formula  space group  theory  computed VBM–CBM gap [eV]
SrHf(BO3)2  R-3  HSE06  7.1